{"compound": "BeCO3", "space_group": "C222_1", "method": "r2SCAN meta-GGA", "total magnetic moment per atom [μB per atom]": 0.00}
{"compound": "CsCl-type CsI", "space_group": "Pm-3m", "method": "r2SCAN+rVV10", "total magnetic moment per atom [μB per atom]": 0.00}
{"compound": "AgAl4", "space_group": "P6_3/mmc", "method": "r2SCAN+rVV10", "total magnetic moment per atom [μB per atom]": 0.00}
{"compound": "Cl6GeMnRb2", "space_group": "Amm2", "method": "r2SCAN+rVV10", "total magnetic moment per atom [μB per atom]": 0.00}
{"compound": "Ga2HfZr2", "space_group": "P4/mbm", "method": "r2SCAN meta-GGA", "remark": "the magnetic order is undecided", "total magnetic moment per atom [μB per atom]": 0.21}
{"compound": "InPt2Sb", "space_group": "P-3m1", "method": "r2SCAN meta-GGA", "total magnetic moment per atom [μB per atom]": 0.00}
{"compound": "PtCd", "space_group": "P4/mmm", "method": "r2SCAN meta-GGA", "total magnetic moment per atom [μB per atom]": 0.00}
{"compound": "CoKO2", "space_group": "R-3m", "method": "r2SCAN+U", "total magnetic moment per atom [μB per atom]": 0.00}
{"compound": "o-P2Si", "space_group": "Pnma", "method": "r2SCAN meta-GGA", "total magnetic moment per atom [μB per atom]": 0.00}
{"compound": "Au2La3Sb3", "space_group": "P-6m2", "method": "r2SCAN+rVV10", "total magnetic moment per atom [μB per atom]": 0.00}
{"compound": "Ba2CdWO6", "space_group": "C2/m", "method": "HSE06 hybrid DFT", "total magnetic moment per atom [μB per atom]": 0.00}
{"compound": "InNbPd2", "space_group": "Fm-3m", "method": "r2SCAN meta-GGA", "total magnetic moment per atom [μB per atom]": 0.00}
{"compound": "LiCaAu2", "space_group": "Fm-3m", "method": "r2SCAN meta-GGA", "total magnetic moment per atom [μB per atom]": 0.00}
{"compound": "LiGeAsTe3", "space_group": "P3m1", "method": "r2SCAN+rVV10", "total magnetic moment per atom [μB per atom]": 0.00}
{"compound": "wurtsalt N2ZnZr", "method": "r2SCAN+rVV10", "total magnetic moment per atom [μB per atom]": 0.00}
{"compound": "RbB3O5", "space_group": "I-4", "method": "r2SCAN meta-GGA", "total magnetic moment per atom [μB per atom]": 0.00}
{"compound": "HfSe3Zr", "space_group": "C2/m", "method": "r2SCAN meta-GGA", "total magnetic moment per atom [μB per atom]": 0.00}
{"compound": "bixbyite In2O3", "space_group": "Ia-3", "method": "r2SCAN meta-GGA", "total magnetic moment per atom [μB per atom]": 0.00}
{"compound": "AlOs2Th", "space_group": "R-3m", "method": "DFT (PBEsol)", "total magnetic moment per atom [μB per atom]": 0.00}
{"compound": "π-BHoO3", "method": "r2SCAN meta-GGA", "remark": "4f moments left out", "total magnetic moment per atom [μB per atom]": 0.00}
{"compound": "Mg2HgCd", "space_group": "Pmm2", "method": "r2SCAN meta-GGA", "total magnetic moment per atom [μB per atom]": 0.00}
{"compound": "Hg2InMg3", "space_group": "Pmma", "method": "DFT (PBEsol)", "total magnetic moment per atom [μB per atom]": 0.00}
{"compound": "I3Y", "space_group": "R-3", "method": "HSE06+D3", "total magnetic moment per atom [μB per atom]": 0.00}
{"compound": "Br2NbO", "space_group": "C2", "method": "r2SCAN+D4", "total magnetic moment per atom [μB per atom]": 0.00}
{"compound": "LiMoO6Ta", "space_group": "P2_1/c", "method": "DFT-LDA", "total magnetic moment per atom [μB per atom]": 0.00}
{"compound": "NbNiSn", "space_group": "P6_3/mmc", "method": "r2SCAN meta-GGA", "total magnetic moment per atom [μB per atom]": 0.00}
{"compound": "CaF6Th", "space_group": "I2_13", "method": "r2SCAN meta-GGA", "total magnetic moment per atom [μB per atom]": 0.00}
{"compound": "antifluorite Li2S", "space_group": "Fm-3m", "method": "vdW-DF3-opt2", "total magnetic moment per atom [μB per atom]": 0.00}
{"compound": "NaORb", "space_group": "P6_3/mmc", "method": "r2SCAN+rVV10", "total magnetic moment per atom [μB per atom]": 0.00}
{"compound": "HLiS", "space_group": "P4/nmm", "method": "r2SCAN+rVV10", "total magnetic moment per atom [μB per atom]": 0.00}
{"compound": "double perovskite AlH6K2Na", "method": "r2SCAN meta-GGA", "total magnetic moment per atom [μB per atom]": 0.00}
{"compound": "C2TaY", "space_group": "R-3m", "method": "DFT (PBEsol)", "total magnetic moment per atom [μB per atom]": 0.00}